At the PBEsol ΔSCF on r2SCAN+rVV10 geometries level, a surface Hf atom (bonded to 4 O, and to 2 C of the adsorbate; 0.8 Å below the adsorbate-free surface's top heavy atom) beside intact adsorbed RuCp2 on bare monoclinic HfO2(001) (coverage 0.95 per nm²) (remark: its lab check passed, but had no case like this; the surface is metastable, as it has a lower form; a bond of the surface opens; less sure, as electrons probably drifted into a level that the hole pulls down; less sure for a transition metal in a compound) shows a core-level Hf 4f7/2 binding-energy shift (relative to the substrate's own line) of 0.11 eV.